DFT results

Within r2SCAN meta-GGA, a copper-on-chromium substitution in MoSi2-type AlCr$_{2}$ (1 out of 18) is found to have an a of 2.918 Å, a lattice parameter c of 8.703 Å, an average of the 4 shortest interatomic distances from the doping site of 2.481 Å and an atomic volume change ΔΩ/Ω$_{0}$ of -0.016 %.
Within r2SCAN meta-GGA, P substituting for S (3-fold site) in Bi5S8 [F-43m] (1 in 16) is found to have an a of 11.63 Å, an average of the 3 shortest interatomic distances from the doping site of 2.706 Å and an atomic volume change ΔΩ/Ω$_{0}$ of -0.254 %.